Computed values

formula & symmetry & case & functional & phonon-limited resistivity at 300 K [μΩ cm] & mean free path of electrons at 300 K in r2SCAN, with any correction for spin-orbit coupling [nm] \\
\hline
Nb3Ga2 & P4/mbm, #127 & spin-orbit: if heavy & phonons alone in r2SCAN, at 300 K & 18.74 & 10.2 \\